DFT results

1. TaNbO₅ in Pmm2, +2% biaxial strain in the (100) plane: PBE longest Nb bond length in the first coordination shell 2.283 Å, relative change in the (100) interplanar spacing -1.422 %
2. NbCoAl in Amm2: PBEsol longest Nb bond length in the first coordination shell 3.256 Å
3. Y₂TaNbO₈ in C2: PBEsol longest Nb bond length in the first coordination shell 1.938 Å
4. Nb₄AsP₃ in C2, +1% biaxial strain in the (010) plane: PBEsol longest Nb bond length in the first coordination shell 2.580 Å, relative change in the (010) interplanar spacing -0.903 %